First-principles data

* Zn at the Σ11 (113)[1-10] STGB in fcc Ir, 1.17 at/nm² of solute: r²SCAN (remark: this method missed its lab check) segregation energy at the most favorable segregation site, referenced to the lowest-energy bulk Ir site (negative means segregation is favorable) -0.25 eV